Calculated properties

monoclinic HfO2 (P21/c), Ba on Hf's site next to Zr on Hf's site, charge -1, spin 1/2, about C1 symmetry, nucleus: Ba with 8 O at 2.38 to 3.28 Å, part of the defect, 4.43 Å from the atom with the most spin
functional: DFT-HSE06
remark: this charge is never the stable one; the isotropic part lacks core polarization
isotropic ¹³⁷Ba hyperfine coupling a: 88.4 MHz
axial ¹³⁷Ba hyperfine coupling b (A∥ = a + 2b): 28.4 MHz